Within optB88-vdW//rev-vdW-DF2, scission of surface-bound CNC(CH3)NC into surface-bound CH3CNC and CN on Rh(111) (remark: the same calculation in rev-vdW-DF2 missed its lab check) is found to have an activation energy from the adsorbed reactant of 1.88 eV.

the reaction Ru(dmpd)2* → Ru(dmpd)* + dmpd* on Ru(10-11) (dmpd: 2,4-dimethylpentadienyl) was studied in r²SCAN+rVV10//rev-vdW-DF2 (remark: the same calculation in rev-vdW-DF2 missed its lab check; the path may rise further; only an estimate, as no saddle converged), where its activation energy from the adsorbed reactant equals 0.37 eV and its apparent activation energy relative to the gas-phase reactant equals -1.34 eV.